{"formula": "Ge₂N₂O", "sg": "Cmc2₁", "case": "(010) face, 8.8 Å thick film", "xc": "PBE+D3(BJ)", "theoretical lowest direct bandgap [eV]": 1.554}
{"formula": "ordered GaSb₀.₂₅As₀.₇₅", "sg": "P4̄3m", "case": "neutral Ga vacancy, supercell size: 32 atoms, reference: pure elements", "xc": "r2SCAN", "remark": "doubtful: it includes the strain energy of another functional's geometry", "defect formation energy [eV]": 3.46}
{"formula": "Mg₂Zn₂S₃Se", "sg": "P3m1", "xc": "PBE0@PBE", "theoretical lowest direct bandgap [eV]": 3.782}
{"formula": "MgHfN₂", "sg": "I4̄2d", "xc": "optB88-vdW", "remark": "doubtful: it includes the strain energy of another functional's geometry", "ΔEf [eV atom⁻¹]": -1.71}